Calculated properties

Formula; System; Method; Remark; log10 of the ratio of the uptake rate on Ru(0001) to that on SiO2 at 150 °C; log10 of the ratio of the uptake rate on Ru(0001) to that on SiO2 at 250 °C
bare Ru(0001) versus amorphous SiO2 with 4.1 OH per nm²; "initial uptake of RuO4 after the inhibitor 1,3-dimethylimidazol-2-ylidene (100 Pa; a full layer wherever it stays), precursor at 10 Pa"; transition-state theory on rev-vdW-DF2//r²SCAN+rVV10 (no better than guessing on published processes); "this method missed its lab check on sticking probabilities; first steps on ideal surfaces, not a film's selectivity; one patch of a glass that a learned potential made; the slab has a lower form; this approach missed its lab check on selectivity; uptake on Ru(0001) may be too high; uptake on SiO2 may be too high"; 11.0; 9.6